First-principles data

RbSn2VBr8 (rubidium tin vanadium bromide) (P-1) by r2SCAN + SOC -> V orbital magnetic moment (spin quantization axis along [−0.31 1 0.50]) -0.030 Bohr magnetons, V orbital magnetic moment (spin quantization axis along [1 0.45 0]) -0.016 Bohr magnetons